Computed values

CuMnO2 (C2/m) by r²SCAN -> magnetic moment 0.00 Bohr magnetons per atom
tetragonal NpLaK$_2$O$_6$ (I4/m) by HSE06 -> magnetic moment 0.00 Bohr magnetons per atom
orthorhombic Ni$_4$CoMn$_4$Mg (Amm2) by r²SCAN -> magnetic moment 1.90 Bohr magnetons per atom
La4O4Se3 (C2/m) by r2SCAN+rVV10 -> magnetic moment 0.00 Bohr magnetons per atom
monoclinic MnN$_2$H$_6$Br$_2$ (C2/m) by r2SCAN+rVV10 -> magnetic moment 0.00 Bohr magnetons per atom
WP2 (C2/m) by r²SCAN -> magnetic moment 0.00 Bohr magnetons per atom
cubic Zr$_2$BaRaO$_6$ (Fm$\bar{3}$m) by r²SCAN -> magnetic moment 0.00 Bohr magnetons per atom
hexagonal Os$_2$Gd (P6$_3$/mmc) by r²SCAN -> magnetic moment 2.22 Bohr magnetons per atom; vs experimental value: saturation moment per atom 2.23 μB (MgZn2 type, 0 K)